Ba2Cu3AgO4 in C2/m, monoclinic; r2SCAN; formation energy: -1.45 eV per atom
Zr4AsO2S in P-6m2, hexagonal; HSE06 (remark: doubtful: it includes the strain energy of another functional's geometry); formation energy: -1.80 eV per atom
PtAg5 in P-62m, hexagonal; optB88-vdW (remark: doubtful: it includes the strain energy of another functional's geometry); formation energy: 0.02 eV per atom
V2PdCu in P4/mmm; PBEsol; formation energy: -0.03 eV per atom
GePb2C2Sn in I-4m2; HSE06; formation energy: 1.07 eV per atom
LaScSe2 in R3m, rhombohedral; PBEsol; formation energy: -1.81 eV per atom
Ta2VN3 in P-62c, hexagonal; LAK; formation energy: -1.21 eV per atom
Cs2InGaSe4 in C2, monoclinic; LDA; formation energy: -0.93 eV per atom
SrPdP in P-6m2, hexagonal; rMS-RPBEl; formation energy: -0.97 eV per atom
Hf3N4 in R-3m; r2SCAN; formation energy: -1.90 eV per atom
BaAu2Sn2 in I4/mmm; HSE06; formation energy: -0.57 eV per atom
Pb2ZrTaO6 in R3m; rSCAN; formation energy: -2.53 eV per atom
BaAu4ZnIn in I-4m2, tetragonal; r2SCAN; formation energy: -0.46 eV per atom
AgCu4Sn in F-43m, cubic; MACE-MPA-0 (machine-learned potential); formation energy: 0.03 eV per atom
YAlSi2 in P-3m1, trigonal; MS2 (remark: doubtful: it includes the strain energy of another functional's geometry); formation energy: -0.42 eV per atom
Ge2AlTaO6 in Pmm2, orthorhombic; LDA (remark: doubtful: it includes the strain energy of another functional's geometry); formation energy: -2.54 eV per atom
BiInSb2S6 in R3m, rhombohedral; HSE06+D3(BJ); formation energy: -0.48 eV per atom
Li2RaSnSe4 in I-42m, tetragonal; mBEEF; formation energy: -1.28 eV per atom
SrAg2Te2 in P-3m1, trigonal; HSE06; formation energy: -0.90 eV per atom
BaRh2GaAs in I4mm; r2SCAN; formation energy: -0.88 eV per atom
Mg3CdS4 in R-3m; PBEsol+D3(BJ); formation energy: -1.50 eV per atom
zircon (ZrSiO4); PBEsol; formation energy: -3.26 eV per atom [measured: formation enthalpy -2035.5 kJ/mol (zircon, 298 K, drop solution calorimetry)]
InGa2Al3P6 in P3m1, trigonal; LDA; formation energy: -0.45 eV per atom
LaInAlGe2 in P3m1, trigonal; r2SCAN; formation energy: -0.47 eV per atom
Cd4HgTe5 in I-4, tetragonal; r2SCAN; formation energy: -0.49 eV per atom
Sc5C3N in P63mc; PET-MAD-S 1.6 (machine-learned potential); formation energy: -0.85 eV per atom
NiSc2O in R3m, rhombohedral; HSE06; formation energy: -1.53 eV per atom
Sr4BiAs in Cmcm, orthorhombic; PET-OMAD-S (machine-learned potential); formation energy: -0.82 eV per atom
rock-salt SiC in Fm-3m; r2SCAN (remark: doubtful); formation energy: 0.47 eV per atom [measured: SiC (cubic, beta, F-43m): formation enthalpy -65.3 kJ/mol (298.15 K)]
Zr2W in C2/m, monoclinic; HSE06; formation energy: 0.15 eV per atom
Mo2WB2 in P4/mbm, tetragonal; HSE06 (remark: doubtful: it includes the strain energy of another functional's geometry); formation energy: -0.37 eV per atom
MgInAlO4 in R3m, rhombohedral; vdW-DF-cx; formation energy: -2.55 eV per atom